We ran HSE06 on In4AlGaAs4Sb2 (space group C2/m) (remark: doubtful: it includes the strain energy of another functional's geometry) and found that its energy of formation is -0.06 eV per atom.

When cubic FrTlCl₃ (space group Fm3̄m) is calculated with HSE06, the energy of formation is -1.40 eV per atom.

When tetragonal Ba₅O₄ (space group I4/m) is calculated with AM05, the energy of formation is -2.32 eV per atom.

We ran GGA-PBEsol on monoclinic CdGa₅Al₅O₁₆ (space group Cm) and found that its energy of formation is -2.37 eV per atom.